Simulation summary

ordered BeSnP1.5As0.5 (C2) by rVV10 → formation energy -0.22 eV/atom
NbO2 (C2/m) by hybrid DFT (HSE06) → formation energy -2.61 eV/atom [expt.: NbO2 (I41/a): formation enthalpy = -795 kJ/mol (298 K)]
ordered Sn0.4Ge0.6Se0.6Te0.4 (R-3m) by r2SCAN+rVV10 (remark: doubtful: it includes the strain energy of another functional's geometry) → formation energy -0.22 eV/atom
SnSi2 (Imma) by DFT (PBEsol) → formation energy 0.25 eV/atom
LaAg2Zn (C2/c) by BEEF-vdW (remark: doubtful: it includes the strain energy of another functional's geometry) → formation energy -0.23 eV/atom
Hf3ZrO2Te2 (P3m1) by MS-B86bl → formation energy -1.23 eV/atom
MoPt5Cu4 (P4/mmm) by DFT (PBEsol) → formation energy -0.19 eV/atom
CoIn2SiO6 (R3) by DFT (r2SCAN) → formation energy -1.98 eV/atom
CoRhAl5 (R3m) by PET-OMat-S (machine-learned potential) → formation energy -0.32 eV/atom
Cd5HgSTe5 (Pmm2) by hybrid DFT (HSE06) → formation energy -0.54 eV/atom
Sn3Se2Te (Cmc2_1) by rev-vdW-DF2 → formation energy -0.28 eV/atom
NbSn2S3Se3 (R3) by rev-vdW-DF2 → formation energy -0.59 eV/atom